- MgZnO2 in Pmc21, P_i, alloy with ordered site occupancies: r²SCAN (remark: the spin is unsure; a lower state may be missing; this charge state isn't settled) P site-projected magnetic moment inside the PAW augmentation sphere, defect charge 0 0.31 Bohr magnetons
- rocksalt PbSe in Fm-3m, P_i: r2SCAN+rVV10 (remark: the spin is unsure; a lower state may be missing; this charge state isn't settled) P site-projected magnetic moment inside the PAW augmentation sphere, defect charge 0 0.13 Bohr magnetons